DFT results

Compound & Space group & Case & observed & Theory & Result \\
\hline
Co2 S1 Se3 Sn1 & Cm & transition: Néel & - & r²SCAN linear response, Monte Carlo & Néel temperature from linear-response theory 326 K \\
B2 C8 Hf9 & R-3m & - & - & r2SCAN meta-GGA & enthalpy of formation -1.1 eV atom⁻¹ \\
Ge1 Hf1 Ru2 & Fm-3m & - & - & r2SCAN meta-GGA & volume 15 Å³ per atom \\
Ag2 Br6 Pd1 & P-31m & - & - & r²SCAN+rVV10 & volume 25 Å³ per atom \\
Sr2CdBr6 & R-3m & - & - & HSE06+D3 & magnetic moment per atom 0.0 μB per atom \\
AuIn3Sb2Te2 & P-4m2 & - & - & r²SCAN+rVV10 & calculated energy band gap 0.0 eV \\
beta-Cr$_{2}$N & P-31m & - & Young's modulus = 313.8 GPa (hexagonal) & DFT (PBE) & shear modulus 127.9 GPa; elastic modulus 317 GPa \\
B2 Si1 V2 & Pmmn & spin-restricted & - & DFT (PBE) & calculated energy band gap 0.0 eV \\
Cr1 N2 Sc1 & R-3m & - & - & r2SCAN meta-GGA & density ρ 5.20 g/cm^3; energy relative to the most stable decomposition products -22 meV atom⁻¹; atomization energy per atom 5.82 eV atom⁻¹ \\
Ca1 Cl2 O5 Ta2 & I4/mmm & - & - & HSE06 hybrid DFT & calculated energy band gap 3.5 eV \\
Ag2 Ca1 Lu2 S5 & R3m & - & - & r2SCAN meta-GGA & shear modulus 21 GPa; elastic modulus 56 GPa \\
Co2 Cu1 H1 O4 & R-3m & - & - & r²SCAN+rVV10 & density ρ 5.95 g/cm^3; energy relative to the most stable decomposition products 0 meV atom⁻¹; atomization energy per atom 4.70 eV atom⁻¹ \\